Simulation summary

We ran HISS on a (112̄0) slab of ordered Hg₀.₇₅Zn₀.₂₅Te (R3m, #160) (t_film = 9.1 Å) (remark: doubtful: it includes the strain energy of another functional's geometry) and found that its surface energy is 0.18 J/m2.
When As substituting for N (site 1 of 3) in Mg₂LaTaN₄ (Pmn2₁, #31) (1 of 16 replaced) is calculated with LDA, the calculated widest gap near the Fermi level is 2.085 eV and the calculated gap between filled and empty levels is 2.085 eV.
We ran PET-OMat-S (machine-learned potential) on a neutral Zr vacancy (3-fold site) in Zr4InN2 (Cmcm) (28-atom cell, from the pure elements) and found that its formation energy is 2.04 eV.
We ran r2SCAN+SOC on a (100) slab of GdCu₂Ge₂ (I4/mmm, #139) (t_film = 6.0 Å) and found that its work function is 4.33 eV.
When Cs₂TaBr₃ClI₂ (Fmm2, #42) is calculated with HSE12s (remark: doubtful: a missing or small moment may come from starting with too little spin, or none), the calculated band gap is 0.00 eV.
We ran r²SCAN on CaPb (P4/mmm) and found that its lattice constant a is 3.593 Å, its lattice constant c is 4.580 Å, its density is 6.945 g/cm³, its mean distance to the nearest neighbour is 3.420 Å and its shortest distance between two atoms is 3.420 Å.
We ran r²SCAN on a (110) slab of WRh (P4/mmm, #123) (t_film = 5.8 Å) and found that its work function is 4.63 eV.
When a neutral Ba-site vacancy (next to 4 Ba and 4 Sr) in ordered Ba₀.₇₅Sr₀.₂₅ (Cmcm, #63) (supercell size: 32 atoms, chemical potential limit: Sr-rich) is calculated with GGA-PBEsol, the formation energy is 1.08 eV.
We ran r2SCAN+rVV10 on S substituting for F in KFeFCl₂ (P4/mmm, #123) (1 of 6 replaced) (remark: doubtful) and found that its net spin moment of the cell is 0.000 μB and its largest spin moment on one atom is 3.493 μB.
When Hf3Zr4TiN8 (Cm) is calculated with PBEsol+DMFT, the largest lasting moment of a d shell in the paramagnet is 0.083 μB and the largest instantaneous moment of a d shell is 1.389 μB.
When a (010) slab of Sr₅N₂S₂ (C2/m, #12) (t_film = 7.3 Å) is calculated with HSE, the calculated band gap is 1.35 eV.
When a (100) slab of AgCd₂AlO₄ (I4̄2m, #121) (t_film = 12.6 Å) is calculated with HSE, the calculated smallest direct gap is 1.440 eV.
When a freestanding sheet of TeAsCl (P6₃mc, #186) (number of layers: 2) is calculated with PET-OMat-S+D3(BJ) (machine-learned potential), the cleavage energy is 0.45 J/m2.
We ran MACE-MPA-0 (machine-learned potential) on MnAl2Ga (P42/mnm) and found that its elastic Debye temperature is 445.9 K.
We ran GGA-PBEsol on a (111) slab of Rb₂OsF₆ (Fm3̄m, #225) (t_film = 14.9 Å) and found that its net magnetic moment is 0.22 μB/atom.
We ran GGA-PBEsol on the (110) surface of MnFeGa (I4mm) (3.7 Å film) and found that its density of states within about 0.2 eV of the Fermi level is 1.088 states/eV per atom, its spin polarisation near the Fermi level is -45.96 % and its largest spin moment on one atom is 3.086 μB.